Calculated properties

| Compound | Symmetry | Case | Functional | Remark | Result |
|---|---|---|---|---|---|
| gas-phase ion-pair formation e⁻ + SnCl(NMe2)2 → SnCl(NMe2)⁻ + NMe2⁺ (rearranged) + e⁻ | - | - | PBE0-D3(BJ)//ωB97X-D3(BJ) | not checked against measurements | reaction threshold energy from thermochemistry at 0 K 5.71 eV |
| alpha-Al2O3 | R-3c | Mg on Al's site next to interstitial Cu, charge -1, spin 1/2, about C3 symmetry, nucleus: O with 4 Al at 1.81 to 2.00 Å, 4.38 Å from the atom with the most spin, mean of 3 alike | r2SCAN on HSE06 geometries | this charge is never the stable one; in a test radical the isotropic part was over 25% off the all-electron value | a_iso(¹⁷O) -13.7 MHz; axial component of the ¹⁷O hyperfine tensor, (A∥ − A_iso)/2 -0.65 MHz |
| bilayer of GaSe-type Ga2SSe (S-Ga-Ga-Se from the bottom) on GaS in AbbA CbbC stacking | - | site letters run upward, cations lowercase and anions uppercase, layers constrained to equal in-plane lattice constants | rev-vdW-DF2 | not checked against measurements | valence band edge referenced to the upper vacuum level -5.825 eV; conduction band edge E_c relative to the vacuum level on the upper side -4.008 eV |
| am-HfO2 with a surface OH concentration of 6.7 per nm² | - | surface O atom (bonded to H and Hf, and to Ti of the adsorbate; accepting an H bond from O; 1.7 Å below the adsorbate-free surface's top heavy atom) beside the adsorbed product of the step O-H* + Ti(OiPr)4 → O-Ti(OiPr)3* + iPrOH, adsorbed at an areal density of 0.84/nm² | r2SCAN+rVV10 | one small patch, and a learned potential made the glass; the product may have lower forms | bond length d(O-H) 0.97 angstrom; bond length d(O-Hf) 2.21 angstrom; O(surface)-Ti(adsorbate) bond distance 2.10 angstrom; accepted H-bond length (H···acceptor, O donor) 1.94 angstrom |
| Zn-site-doped ZnO (P63mc, [Mo]/([Mo]+[Zn]) = 6.25%, N_Mo = 2.6×10²¹ cm⁻³) | - | periodic charge-neutral dopants, lattice of the undoped crystal from r2SCAN, site point group m, no spin-orbit coupling | HSE06 on r2SCAN geometries | not checked against measurements; another form is close in energy, and other methods may prefer it | VBM shift upon doping, with host-core alignment -0.052 eV; retained spectral weight at the valence band maximum (VBM) 68 %; Mo-projected weight of the valence-band edge 0.3 % |
| α-cristobalite SiO2(101) with 4.9 single silanols per nm² | - | band of the torsion of OH bonded to Si (one mode per cell) at the reacting site before the step Hf-O-H* + SiH(NMe2)3 → Hf-O-SiH(NMe2)2* + HNMe2 (earlier: HfCl4 binds at O-H and loses Cl as HCl, then H2O replaces the grafted group's Cl with OH, releasing HCl (three times)), 1.6 nm² cell | rev-vdW-DF2 | such values missed their lab check in r2SCAN+rVV10 | vibrational frequency in the harmonic approximation 798 cm-1 |
| amorphous InGaZnO_x (In/Ga/Zn molar ratio 3/1/1) | - | In atom (bonded to 5 O; 3.46 Å from the defect) at interstitial H (charge -1; as H on metal; nearest metals In at 1.8 Å, In at 1.9 Å, In at 3.1 Å, In at 3.3 Å and Ga at 3.4 Å) | HSE06 on r2SCAN geometries | such values missed their lab check, which had only other elements; a learned potential made the glass; usually not the lowest form at this charge | QCC C_Q for In-115 120 MHz |
| the gas-phase protolysis WH(O)F3 + H2 → WH2(O)F2 + HF | - | - | ωB97M-V//ωB97X-D3(BJ) | this method missed its lab check on transition metals' reaction enthalpies | enthalpy of reaction at 298 K 103.1 kJ/mol; molar Gibbs energy change on reaction at 100 °C and a pressure of 1 bar 93.0 kJ/mol; molar Gibbs energy change on reaction at 200 °C and a pressure of 1 bar 90.7 kJ/mol; molar Gibbs energy change on reaction at 300 °C and a pressure of 1 bar 88.5 kJ/mol; molar Gibbs energy change on reaction at 400 °C and a pressure of 1 bar 86.5 kJ/mol |
| bare amorphous InGaZnO4 | - | surface In atom (bonded to 3 O, and to N of the adsorbate; 1.0 Å below the adsorbate-free surface's top heavy atom) beside the adsorbed product of the step Hf(NMe2)3* → Hf(NMe2)2* + NMe2* (earlier: Hf(NMe2)4 dissociates at its bond to NMe2), coverage 0.86 per nm² | r2SCAN ΔSCF on r2SCAN+rVV10 geometries | its lab check passed, but had no case like this; one small patch, and a learned potential made the glass; the product may have lower forms | In 3d5/2 chemical shift referenced to the substrate's own In 3d5/2 line -0.08 eV; initial-state In 3d5/2 chemical shift referenced to the substrate signal -0.09 eV; final-state component of the In 3d5/2 CLS (referenced to the substrate line) 0.01 eV |
| Ta_1 on Mo(211) | - | - | r2SCAN+rVV10 | this method missed its lab check on barriers; the program warned about an electronic state; the slab's magnetism may be an artefact | E_a for exchange with a surface atom 1.334 eV |
| H2O2-mediated Ga-N cleavage of cluster Ga(OH)F(H2O)-NHGa(OH)2(H2O) (modelling GaN) in aqueous solution, O-O bond kept | - | 3 added explicit waters, c(etchant) = 1 mol/L, via initial addition of the new group to the metal | PBE0-D3(BJ)/SMD//B3LYP-D4 | this method missed its lab check; the change with temperature is unreliable; the metal has fewer neighbors than in many solids, so may react far more easily than its film; the metal may hold too few waters; ωB97M-V's barriers on metals are below measured ones; forms with a further bridge, which can be much lower, were left out | lg(k/s⁻¹) per bond from Eyring theory at 80 °C and c(etchant) = 1 mol/L 0.5 |
| W substitutionals on Si sites at the (131) TB in C54 TiSi2 | - | solute loading 1.37 atoms nm⁻², a the shortest axis, c the longest | LAK + Landauer transport | the same calculation in r2SCAN missed its lab check on pure metals' clean boundaries; may not be converged | added area-specific resistance vs. the undoped boundary -0.020 fΩ m²; area-specific resistance 1.89 fΩ m²; mean electron reflection probability 54.3 %; Landauer G/A 0.2869 ×10¹⁵ S/m² |
| 2H-AlN | - | boron–beryllium complex (B_{Al}–Be_{Al}), charge 0, spin 1/2, about C1 symmetry, nucleus: Al with 4 N at 1.88 to 1.93 Å, 4.3 Å from the atom with the most spin | r2SCAN on HSE06 geometries | the isotropic part lacks core polarization | isotropic hyperfine parameter a for ²⁷Al 13.7 MHz; ²⁷Al anisotropic hyperfine constant b (A∥ = a + 2b) 2.94 MHz |
| CH3CH2OH(ads) → CH3CHOH(ads) + H(ads) on Ru(0001) with 1.3 nm⁻² of preadsorbed 1,5-cyclooctadiene | - | 1.59 nm² cell, cod: 1,5-cyclooctadiene | optB88-vdW//rev-vdW-DF2 | the same calculation in rev-vdW-DF2 missed its lab check on clean surfaces' barriers; any barrier to entering the layer is left out | transition-state energy referenced to the vapour-phase reactant 0.20 eV |
| paraguanajuatite (Bi2Se3) | - | substitutional silicon impurity at the bismuth site (Si_{Bi}), best-case growth conditions for incorporation, μ_Si = -0.19 eV and μ_Bi = 0 eV with the elemental standard states as zero | r2SCAN+rVV10 with HSE06 band edges + a hydrogenic model with r2SCAN's band mass | not checked against measurements | formation energy (charge 0, Fermi level at VBM) 1.25 eV |
| TaI5* on TaSi2(10-12) (Si-terminated) with 6.5 I per nm² pre-adsorbed | - | simulation cell of 1.53 nm² in the surface plane | r2SCAN+rVV10//rev-vdW-DF2 | the same calculation in rev-vdW-DF2 missed its lab check on clean surfaces; the surface itself rearranges; an adsorbed state may be short-lived; it may split as it lands; the search may have missed a lower arrangement of the layer | E_ads (negative if bound) -0.80 eV |